First-principles data

r2SCAN molecular dynamics gives the recoil ejection of F from the surface of surface obtained by adding 2.5 F atoms per nm² to bare Mo(100) (kick along the outward normal to the F atom, which has 2 F-Mo bonds to the surface and is outermost, 0.79 nm² cell at 0 K) (remark: not checked against measurements) an outward kinetic energy left to the F once it has escaped (estimated after a recoil of 8.13 eV) of 2.45 eV.
r2SCAN molecular dynamics gives the recoil ejection of F from the surface of initially bare Al(111), then modified (added F: 3.6 per nm²) (kick along the outward normal to the F atom, which has 1 F-Al bond to the surface and is outermost, 0.83 nm² cell at 0 K) (remark: not checked against measurements) an outward kinetic energy left to the F once it has escaped (estimated after a recoil of 7.732 eV) of 0.03 eV and an outward kinetic energy left to the F once it has escaped (estimated after a recoil of 9.473 eV) of 2.26 eV.
r2SCAN molecular dynamics predicts that the recoil ejection of F from the surface of fluorinated α-Al2O3(0001), with 5.1 terminal F and 5.1 bridging F per nm² (kick along the outward normal to the F atom, which has 3 F-Al bonds to the surface and lies 2.33 Å below the highest atom, 1.37 nm² cell at 0 K) (remark: not checked against measurements) has an outward kinetic energy left to the F once it has escaped (estimated after a recoil of 14.99 eV) of 0.68 eV.
r2SCAN molecular dynamics predicts that the recoil ejection of F from the surface of TiN(100) slab, bare before N was replaced by 3 F at 2.8 per nm² (kick along the outward normal to the F atom, which has 4 F-Ti bonds to the surface and lies 2.13 Å below the highest atom, 0.71 nm² cell at 0 K) (remark: not checked against measurements) has an outward kinetic energy left to the F once it has escaped (estimated after a recoil of 8.945 eV) of 1.55 eV.